Simulation summary

| compound | symmetry | theory | magnetic moment per atom [μ_B/atom] |
|---|---|---|---|
| orthorhombic zinc germanium nitride (ZnGeN₂) | Pca2₁ | r2SCAN | 0.00 |
| tetragonal Ag₂HgSnS₄ | I4̄ | r2SCAN+rVV10 | 0.00 |